MACE-MPA-0 (machine-learned potential) predicts that NaLaHfZrO6 (I-4) has a highest phonon frequency at q = 0 for the cell used in the calculation of 768.8 cm⁻¹.
HSEsol gives a phosphorus-on-sulfur substitution (site 1 of 3) in La3AgSiS7 (P63) (x_P = 7.14%) a calculated widest band gap in the vicinity of the Fermi level of 1.889 eV, a calculated energy separation between the highest filled and lowest empty states of 0.000 eV, a net μ_spin per cell of 1 μB and a largest single-site spin moment (m_max) of 0.318 μB.
r²SCAN predicts that the (0001) surface of C40 NbSi2 (P6422) (4.4 Å film) has an E_surf of 2.2 J/m².
PBEsol gives a neutral silicon vacancy in chalcopyrite magnesium silicon nitride (I-42d) (calculated in a cell of 32 atoms) a calculated widest band gap in the vicinity of the Fermi level of 2.263 eV and a calculated energy separation between the highest filled and lowest empty states of 0.227 eV. Experiment gives undoped MgSiN2 (Pna21) a band gap of 5.6 eV (X-ray emission and absorption).
GFN1-xTB (tight binding) gives Ga4Al2As5P (P1) a VRH shear modulus G of 31.38 GPa, a VRH-averaged elastic modulus E of 80.22 GPa, a highest phonon frequency at q = 0 for the cell used in the calculation of 375.3 cm⁻¹, a mixing energy relative to Ga2AlP3 and Ga2AlAs3 in the Cc structure of -12.51 meV per atom, a VRH Poisson's ratio of 0.278 and a Vickers hardness (empirical model) of 4.738 GPa.
PBEsol gives a sheet of In2Al3GaSe4S2 (remark: doubtful) an IP of 5.9 eV.
PBEsol gives a (010)-oriented surface of ZrTiSi2 (Pmn21) (20.3 Å thin film) (remark: doubtful: it includes the strain energy of another functional's geometry) an E_surf of 2.6 J/m².
PBE+D3 predicts that a (001)-oriented surface of barite-type KO4Cl (3.7 Å thin film) (remark: doubtful: it includes the strain energy of another functional's geometry) has an E_surf of 0.2 J/m².
HSEsol gives a (100)-oriented surface of LaZnSbO (P4/nmm) (8.4 Å thin film) a conduction band minimum below the vacuum level of 2.2 eV.
MACE-MPA-0 (machine-learned potential) predicts that ScCu2InO4 (C2/m) (remark: without LO-TO splitting) has a top zone-centre optical mode of 635 cm⁻¹.
BLYP predicts that a (010)-oriented surface of monoclinic KO3Cl (8.4 Å thin film) has an IP of 6.6 eV.
PBE gives a (11-20)-oriented surface of CdSnSb2 (R3m) (9.4 Å thin film) (remark: doubtful: the gap is so narrow that the bands may be crossed or inverted) a calculated bandgap energy of 0.1 eV.
PBEsol0 gives a neutral phosphorus vacancy (site 5 of 7) in InAl6P7 (Cm) (calculated in a cell of 42 atoms) a calculated energy separation between the highest filled and lowest empty states of 0.000 eV and a largest single-site spin moment (m_max) of 0.085 μB.
PBEsol predicts that the (010) surface of HfZrO4 (Pmmn) (3.6 Å film) (remark: doubtful: it includes the strain energy of another functional's geometry) has an E_surf of 1.0 J/m².
r²SCAN gives an arsenic-on-silicon substitution (site 2 of 2) in Ge5Si (P3m1) (1 out of 6) (remark: doubtful) a net μ_spin per cell of 0.375 μB and a largest single-site spin moment (m_max) of 0.028 μB.
PBEsol gives Ti substituting for In in InGa2As3 (I-4m2) (1 in 5) an a of 4.058 Å, a unit cell dimension c of 17.65 Å, an average of the 4 shortest interatomic distances from the doping site of 2.484 Å and an atomic volume change ΔΩ/Ω_0 of -1.121 %.
PBEsol gives B substituting for C (next to 3 Ti and 3 W) in WTi3C4 (R-3m) (1 in 16) an electronic density of states near the Fermi level (within about 0.4 eV) of 0.273 states/eV per atom.
PBE predicts that a (11-20)-oriented surface of WC-type molybdenum mononitride (4.3 Å thin film) has a vacuum work function of 4.1 eV. When MoN (phase not stated) is measured, the work function is 5.33 eV (capacitor top electrode material).
LDA predicts that a (10-10)-oriented surface of CrGeTe2 (P-3m1) (14.4 Å thin film) has a vacuum work function of 4.5 eV.
SCAN predicts that PbZnSSe (P63mc) has a calculated bandgap energy of 0.9 eV.
PW91 predicts that the (100) surface of Co2ZrSi2 (I4/mmm) (5.6 Å film) has an electronic density of states near the Fermi level (within about 0.2 eV) of 1.021 states/eV per atom.
SCAN gives anatase-type zirconia (remark: doubtful: it includes the strain energy of another functional's geometry) a formation energy from the elements of -3.8 eV/atom. Experiment gives ZrO2 (phase not stated) a formation enthalpy of -1100 kJ/mol (298 K).
PBE gives a neutral germanium vacancy in a sheet of GeSSe (relative to the pure elements, supercell of 48 atoms) an E_form of 1.7 eV.
HSE06@PBE predicts that a (110)-oriented surface of Rb2ClI (P4/mmm) (5.8 Å thin film) has an IP of 6.1 eV.
r2SCAN+SOC gives Si substituting for N in AlIn3NSb3 (R3m) (under +1.2% of biaxial strain in the (0001) plane (on the ordered crystal's own axes), 1 in 4) (remark: doubtful: it includes the strain energy of another functional's geometry) a substitution energy of -0.4 eV.
PBE gives the (11-20) surface of Zn3S2Se (P3m1) (3.9 Å film) (remark: doubtful: it includes the strain energy of another functional's geometry) an E_surf of 0.3 J/m².
r²SCAN gives a neutral molybdenum vacancy (site 2 of 2) in WMo3N4 (P-3m1) (calculated in a cell of 32 atoms) an electronic density of states near the Fermi level (within about 0.4 eV) of 0.363 states/eV per atom.
HSE06 gives cadmium telluride (CdTe) a calculated bandgap energy of 1.4 eV. As measured, CdTe (F-43m) has a band gap of 1.44 eV (cubic, direct).
PBE predicts that a sheet of gallium telluride (GaTe) has a conduction band minimum below the vacuum level of 3.9 eV.
PBEsol gives a (001)-oriented surface of germanium antimonide (GeSb) (Fm-3m) (11.4 Å thin film) a vacuum work function of 4.6 eV.
LDA predicts that a (110)-oriented surface of chalcopyrite copper gallium diselenide (6.0 Å thin film) has an IP of 5.5 eV.
PBEsol predicts that a (010)-oriented surface of TaW6 (Fmmm) (11.2 Å thin film) has an electronic density of states near the Fermi level (within about 0.2 eV) of 0.670 states/eV per atom.